Simulation summary

NbN (niobium mononitride) (P$\bar{6}$m2, hexagonal), Ta solute, rich limits from the elemental reference phases or the onset of spontaneous vacancy formation, neglecting secondary compound phases / RPBE on r²SCAN geometries (remark: the same calculation in r2SCAN missed its lab check) / equilibrium activation energy for diffusion by the Nb vacancy mechanism, relative to its most stable site (Nb-rich limit) 6.07 eV / Q (V_Nb mechanism, equilibrium, N-rich, from the most stable site) 4.16 eV